HSE06+D3 predicts that monoclinic Rb2SnTeSe2 (C2/m) has a calculated bandgap of 2.23 eV.
HSE06 predicts that rhombohedral ZrGa8C7 (R-3m) has a ΔE_f of 0.29 eV atom⁻¹.
HSE06 gives rhombohedral lanthanum gallate a calculated smallest valence-to-conduction band separation at the same k-point of 5.60 eV. Measurements on LaGaO3 (orthorhombic perovskite, Pnma) find a band gap of 4.4 eV.
r2SCAN gives a (11-23) slab of rhombohedral Mn2Fe5Al (R-3m) (remark: perhaps lowered by a distortion) a surface energy per unit area of 1.98 J/m^2.
PBEsol gives tetragonal BaMg4Si3 (P4/mmm) a density of 2.96 g/cm^3, a decomposition energy (negative if stable) of -9 meV/atom and a DOS(E_F) of 0.21 per eV per atom.
r2SCAN+rVV10 predicts that tetragonal dicobalt boride (Co2B) (I4/mcm) has a shear modulus of elasticity of 136 GPa and a Young's modulus of elasticity of 352 GPa.
r2SCAN+U gives monoclinic NdCoB5O10 (P2_1/c) a shear modulus of elasticity of 79 GPa and a Young's modulus of elasticity of 204 GPa.
r2SCAN predicts that rhombohedral Y3BiO6 (R-3) has a Wulff shape elongation of 1.02, a particle flatness (Wulff model) of 1, a surface energy weighted by Wulff facet area fractions of 0.94 J/m^2, an energy of formation for a particle 5 nanometres in size of -3.029 eV atom⁻¹ and a sphericity of the equilibrium crystal shape of 0.94.